DFT results

Within PBE+D3, SnPI [Cm, monoclinic] is found to have a hole conductivity effective mass (directional harmonic mean) of 0.629 mₑ.

Within DFT-PBE, Hf3SiO8 [Immm, orthorhombic] ([010] axis strained uniaxially by -0.8%) is found to have an energy relative to the unstrained structure of 1.066 meV atom⁻¹ and a tension-positive uniaxial stress of -3.419 GPa.

Within DFT-PBE, Nb2S5 [I4/mmm, tetragonal] is found to have a DOS near EF (about ±0.2 eV) of 0.458 states/eV per atom.

Within Tersoff (force field), 4H-germanium is found to have a bulk modulus K of 76 GPa. When Ge (diamond, Fd-3m) is measured, the bulk modulus is 75 GPa (single crystal, adiabatic).